Computed values

Crystal & Symmetry & System & Theory & Mean atomic volume [Å^3/atom] \\
\hline
Mg$_3$HfSn$_4$I$_{18}$ & C2, #5 & - & hybrid DFT (HSE06) & 45.0 \\
Mg$_2$Sn$_3$Se$_5$S$_3$ & P2$_1$3, #198 & - & r2SCAN+rVV10 & 24.1 \\
FrRaSiPN$_4$ & Cmc2$_1$, #36 & - & r2SCAN+D4 & 17.1 \\
Ga$_3$W$_2$S$_7$ & P$\bar{6}$, #174 & - & HSE06+D3 & 19.6 \\
KBC7 & Pmmm & - & DFT (r2SCAN) & 13.1 \\
Rb$_3$As$_2$Cl$_9$ & P$\bar{3}$m1, #164 & - & r2SCAN+rVV10 & 27.6 \\
Co$_4$NbTe$_4$ & I4/m, #87 & spin polarisation off & DFT (r2SCAN) & 19.0 \\
InRe$_3$N$_6$ & R32, #155 & - & DFT (r2SCAN) & 11.9 \\
TiSnO$_3$ & R3m, #160 & - & DFT (r2SCAN) & 12.6 \\
Na$_6$TaSbS$_8$ & P$\bar{4}$, #81 & - & r2SCAN+rVV10 & 22.5 \\
Hf$_8$Cu$_5$Pb$_2$ & I4/mmm, #139 & - & DFT (r2SCAN) & 19.1 \\
Mg$_8$Mo$_{16}$O$_{31}$F & Cm, #8 & - & r2SCAN+U & 12.2 \\